Calculated properties

crystal  space group  case  functional  remark  result
Ge$_{3}$Si$_{13}$  P1  p-type transport  r2SCAN + spin-orbit coupling  The undoped crystal's own electrons and holes change the coefficient by 10 μV/K or more up to 10¹⁹ per cm³ at 900 K, and the second set's often at heavier doping and lower temperature too. Those values hang on the gap, and on giving electrons and holes the same relaxation time. r2SCAN usually makes a gap too narrow. HSE06 gives these bands a gap of 1.06 eV  Seebeck coefficient at 600 K (doping 1e+18 per cm³) 580 μV/K; Seebeck coefficient at 600 K (doping 1e+19 per cm³) 391 μV/K; Seebeck coefficient at 600 K (doping 1e+20 per cm³) 204 μV/K; Seebeck coefficient at 600 K (doping 1e+21 per cm³) 59 μV/K
As$_{3}$InZn$_{4}$  R-3m  n-type conduction  HSE06 + spin-orbit coupling  -  Seebeck coefficient at 600 K (doping 1e+18 per cm³) -13 μV/K; Seebeck coefficient at 600 K (doping 1e+19 per cm³) -13 μV/K; Seebeck coefficient at 600 K (doping 1e+20 per cm³) -14 μV/K; Seebeck coefficient at 600 K (doping 1e+21 per cm³) -23 μV/K
La$_{2}$O$_{5}$Sn  Pbam  n-type conduction  r2SCAN + spin-orbit coupling  -  Seebeck coefficient at 600 K (doping 1e+18 per cm³) -481 μV/K; Seebeck coefficient at 600 K (doping 1e+19 per cm³) -286 μV/K; Seebeck coefficient at 600 K (doping 1e+20 per cm³) -123 μV/K
F$_{6}$Rb$_{3}$Sc  Fm-3m  p-type transport  HSE06 + spin-orbit coupling  The holes are so heavy that they may hop rather than move in bands, which the calculation assumes  Seebeck coefficient at 600 K (doping 1e+18 per cm³) 939 μV/K; Seebeck coefficient at 600 K (doping 1e+19 per cm³) 740 μV/K; Seebeck coefficient at 600 K (doping 1e+20 per cm³) 542 μV/K; Seebeck coefficient at 600 K (doping 1e+21 per cm³) 344 μV/K
BeH$_{4}$NO$_{4}$P  Pna2$_{1}$  n-type conduction  HSE06 + spin-orbit coupling  -  Seebeck coefficient at 600 K (doping 1e+18 per cm³) -503 μV/K; Seebeck coefficient at 600 K (doping 1e+19 per cm³) -307 μV/K; Seebeck coefficient at 600 K (doping 1e+20 per cm³) -130 μV/K
LiRhO2  Fd-3m  electrons  HSE06 + spin-orbit coupling  -  Seebeck coefficient at 600 K (doping 1e+18 per cm³) -742 μV/K; Seebeck coefficient at 600 K (doping 1e+19 per cm³) -544 μV/K; Seebeck coefficient at 600 K (doping 1e+20 per cm³) -347 μV/K; Seebeck coefficient at 600 K (doping 1e+21 per cm³) -162 μV/K
B1 Cl2 H4 K1 Zn1  #11  electron carriers  r2SCAN + spin-orbit coupling  -  Seebeck coefficient at 600 K (doping 1e+18 per cm³) -527 μV/K; Seebeck coefficient at 600 K (doping 1e+19 per cm³) -331 μV/K; Seebeck coefficient at 600 K (doping 1e+20 per cm³) -151 μV/K; Seebeck coefficient at 600 K (doping 1e+21 per cm³) -55 μV/K
Cd2B2O5  P-1  electrons  HSE06 + spin-orbit coupling  -  Seebeck coefficient at 600 K (doping 1e+18 per cm³) -479 μV/K; Seebeck coefficient at 600 K (doping 1e+19 per cm³) -284 μV/K; Seebeck coefficient at 600 K (doping 1e+20 per cm³) -114 μV/K